Calculated properties

MoSi2 (space group I4/mmm), free-standing 1.19 nm thick (101) film, 12 atomic layers, both faces Si-terminated and cut 0.99 Å above the next Mo layer, with 7.4 H atoms/nm² adsorbed in an ordered layer on the top face, 300 K, current along [1-1-1]; RPBE on rescaled r2SCAN geometries (remark: not checked against measurements); ballistic conductance divided by width (G_b/W): 4.44 G₀/nm; ballistic conductance normalised to cross-sectional area: 0.288 ×10¹⁵ S/m²; Sharvin conductance per unit area relative to the bulk value: 1.98; ratio of electrical conductivity to that of the bulk for a common constant relaxation time: 1.07; ballistic conductance normalized to the clean-film value in the same crystallographic direction: 0.705
pristine aluminum (111) substrate, C atom (in C11H10Co2O5; bonded to O and Co; one of 5 alike) of the adsorbed product of the step CCTBA → CO* + C11H10Co2O5* (CCTBA dissociates at its Co-C bond), adsorption density 0.91 nm⁻²; r2SCAN+rVV10 (remark: the product may have lower forms); C–O bond length: 1.15 angstrom; C–Co bond length: 1.77 angstrom; vertical position with respect to the top non-H surface atom prior to adsorption: 3.1 angstrom
diffusion of S along the Σ9 (114)[1-10] symmetric tilt grain boundary of fcc Cu; RPBE (remark: the same calculation in r2SCAN missed its lab check); segregation energy relative to the most stable site in bulk Cu (negative = favourable): -0.41 eV
W substituting for Al at the coincidence interface of Al3Sc(111) with Ti(0001), one solute atom per 0.87 nm², matched at 1:4 surface cells, rotated by 0°, Ti strained by -1.6% and -1.6%; DFT (PBEsol) (remark: the same calculation in r2SCAN missed its lab check; an idealized interface, with no sites tried inside the Ti; the conductor would break within itself first); solute-induced change in the work of separation per solute atom in the Rice-Wang model, solute on the Al3Sc side after fracture (negative = embrittling): 0.15 eV
the second transition state in the aqueous cleavage of the In-N bond of InF2(H2O)-NHIn(OH)2(H2O) (a cluster model of InN) by HF, 3 further explicit waters, etchant at 1 mol/L, a path on which the metal first binds the new group; at this point: In-N breaks and 2 H transfers; B3LYP-D4/C-PCM; In-N bond distance (bond to the leaving group): 3.010 angstrom; magnitude of the imaginary vibrational frequency: 154 cm^-1
cubic diamond (carbon), Ni at a substitutional site (Ni_C), defect charge +2, concentration 1e20 cm⁻³, carrier-phonon scattering not included; PBEsol (partly with r2SCAN force constants) + T-matrix and Boltzmann transport (remark: the same calculation in r2SCAN missed its lab check on dopants that give free carriers; from a small supercell, whose images affect the defect strongly); lattice thermal conductivity at 300 K with a boundary scattering length of 20 nm: 64.3 W m⁻¹ K⁻¹; lattice thermal conductivity at 300 K with a boundary scattering length of 100 nm: 175 W m⁻¹ K⁻¹; lattice thermal conductivity at 300 K with a boundary scattering length of 1000 nm: 341 W m⁻¹ K⁻¹
monoclinic HfO2 (space group P21/c), In on Hf's site next to N on O's site, charge -1, spin 1/2, on the O site with 3 Hf at a mean 2.08 Å, about C1 symmetry, nucleus: Hf with 6 O at 2.04 to 2.23 Å and 1 N at 2.10 Å, 2.1 Å from the atom with the most spin; HSE06 hybrid DFT (remark: this charge is never the stable one; the isotropic part lacks core polarization); ¹⁷⁷Hf isotropic hyperfine parameter a_iso: -25.7 MHz; dipolar ¹⁷⁷Hf hyperfine coupling constant T (A∥ = a_iso + 2T): 1.06 MHz
polar orthorhombic (Pca21) ZrO2 with S on 3.12% of the anion sites, stress-free, Zr32O62S2 cell, uniform polarization reversal with oxygen crossing the cation planes, through Pbcm; DFT-LDA (remark: the same calculation in r2SCAN+rVV10 missed its lab check; real films switch at far lower fields); forward intrinsic coercive field (maximum-slope estimate from the switching path): 11.4 MV/cm; intrinsic coercive field from max. dE/dP along the path, backward switching: 11.4 MV/cm